HSE06 gives a film, in (001) orientation, of Nb2 Ta1 (≈10 Å thick, Nb → Ni substitution at the outermost Nb sites) a calculated band gap of 0.00 eV.

r2SCAN predicts that In substituting for Ga (4-fold site) in BaAu2Ga2 in P4/nmm (1 in 16) has a density of states within about 0.4 eV of the Fermi level of 0.507 states/eV per atom.

PET-MAD-S 1.6 (machine-learned potential) predicts that monoclinic In1 Ir1 in #12 has a volume of 18.3 Å³ per atom.

r2SCAN predicts that the orthorhombic Pb4 S4 Se1 Sn1 (0 1 0) surface in #44 (5.9 Å thick layer) has a surface energy of 0.10 J/m².

PBEsol predicts that orthorhombic Cd4 Hg1 S4 Te1 in #44 (remark: doubtful: the gap is so narrow that the bands may be inverted) has a hole mass (harmonic mean over directions) of 0.123 m_e.

PET-OMat-S (machine-learned potential) gives tetragonal Ir2 La1 Mg4 in #136 a formation energy of -0.42 eV per atom.

PBEsol predicts that the monoclinic Li1 Na1 O2 Zn1 (1 0 0) surface in #12 (5.3 Å thick layer) has an electron affinity of 1.96 eV.

r2SCAN predicts that the monoclinic Bi1 Lu1 O4 (0 1 0) surface in #13 (10.8 Å thick layer) (remark: doubtful: the cells may differ in a second way, such as a distortion that only some of them made, so their differences needn't come from the stated change) has an electron affinity of 6.01 eV.

PBEsol predicts that the (010) surface of CoPt2Ni3 in Cm (3.9 Å film) has a net magnetic moment of 0.87 μB per atom.

r2SCAN predicts that a substitutional Ti impurity at the Mn site in tetragonal Ga1 Ge1 Mn1 in #129 (on 1 of 8 sublattice sites) has a density of states within about 0.4 eV of the Fermi level of 0.377 states/eV per atom, a spin polarisation near the Fermi level of 19.27 %, a net spin moment of the cell of 16.5 μB and a largest spin moment on one atom of 2.744 μB.

r²SCAN+D3(BJ) gives the tetragonal Hg1 S1 (1 1 0) surface in #136 (12.7 Å thick layer) an electron affinity of 5.10 eV.

PET-OMAD-S (machine-learned potential) gives a substitutional Hg impurity at the Tl site (site 1 of 2) in rhombohedral Br3 Rb1 Tl1 in #148 (on 1 of 6 sublattice sites) a substitution energy of 0.60 eV.

HSE06 predicts that a substitutional In impurity at the Pb site in monoclinic Bi1 F1 O2 Pb1 in #11 (on 1 of 6 sublattice sites) (remark: doubtful: it includes the strain energy of another functional's geometry) has a substitution energy of 0.55 eV.

r2SCAN predicts that a substitutional Hf impurity at the Y site in orthorhombic O4 V1 Y1 in #63 (on 1 of 6 sublattice sites) has a net spin moment of the cell of 0.996 μB and a largest spin moment on one atom of 0.210 μB.

HSE06 gives Al substituting for As (4-fold site) in YCuAs2 in C2/m (1 in 16) (remark: doubtful: the cells may differ in a second way, such as a distortion that only some of them made, so their differences needn't come from the stated change) a density of states within about 0.4 eV of the Fermi level of 0.212 states/eV per atom.

HSE06@PBE predicts that a two-dimensional crystal of trigonal ordered GaSe0.5S0.5 in #164 (1L) (remark: doubtful) has an electron affinity of 3.25 eV.